formula; space group; case; functional; remark; result
TiZrSe4; P-4m2; -; r2SCAN meta-GGA; -; computed band gap 0.24 eV
In2S3 (indium sulphide); R-3m; biaxially strained by +1.5% in the (0001) plane; DFT-LDA; -; "energy relative to the unstrained cell 4.375 meV/atom; mean in-plane stress, positive in tension 2.163 GPa"
TiHf3Se8; C2/m; under +4.5% shear between [100] and [010]; PBE+D3(BJ); -; "density of states within about 0.4 eV of the Fermi level 0.185 states/eV per atom; energy relative to the unstrained cell 2.261 meV/atom; shear stress 0.682 GPa"
Ga3PAs2; Cc; biaxially strained by +2.25% in the (010) plane; DFT-LDA; -; "hole mass (harmonic mean over directions) 0.084 m_e; energy relative to the unstrained cell 11.19 meV/atom; mean in-plane stress, positive in tension 3.641 GPa"
Sn2Cu5Ag; Pm; biaxially strained by +0.5% in the (001) plane; DFT-LDA; -; computed band gap 0.00 eV
Fe4HfSc; F-43m; biaxially strained by -1.5% in the (110) plane; PET-OMat-S (machine-learned potential); -; "energy relative to the unstrained cell 4.503 meV/atom; mean in-plane stress, positive in tension -3.384 GPa"
Ga4InAs5; R3m; -; DFT (PBEsol); -; volume 23.7 Å³ per atom
MgZnO2; Pmc21; -2% uniaxial strain along [100]; rigid-ion Morse (force field); -; volume 11.8 Å³ per atom
ZrSiC2; P3m1; biaxially strained by -1% in the (0001) plane; DFT (PBEsol); without LO-TO splitting; top optical phonon 852 cm⁻¹
Li8SnO6 (octalithium stannate); R-3; -; SevenNet-0+D3(BJ) (machine-learned potential); -; energy of formation -2.02 eV per atom
BiBa4Sb; I4mm; biaxially strained by -3% in the (001) plane; r2SCAN meta-GGA; -; "lattice constant a 5.121 Å; lattice constant c 19.42 Å; density 5.741 g/cm³; mean distance to the nearest neighbour 3.609 Å; shortest distance from Sb to its first shell of neighbours 3.594 Å; longest distance from Sb to its first shell of neighbours 3.727 Å"
HfSnSSe3; P3m1; -; PET-MAD-S 1.6+D3(BJ) (machine-learned potential); without LO-TO splitting; top optical phonon 295 cm⁻¹
V2Hf2CN3; C2/m; biaxially strained by +2% in the (100) plane; MACE-MPA-0 (machine-learned potential); -; volume 10.9 Å³ per atom
MoHf2CN2; P3m1; (0001) plane strained biaxially by -1.5%, remaining dimensions unchanged; PBE+rVV10L; -; "density of states within about 0.2 eV of the Fermi level 0.342 states/eV per atom; energy relative to the unstrained cell 9.956 meV/atom; mean in-plane stress, positive in tension -9.541 GPa"
SnTiBa2O6; P4/mmm; biaxially strained by -3% in the (110) plane; rigid-ion Morse (force field); -; "energy relative to the unstrained cell 26.46 meV/atom; mean in-plane stress, positive in tension -10.99 GPa"
Pt4GeSi; P-6m2; -; DFT (PBE); -; energy of formation -0.32 eV per atom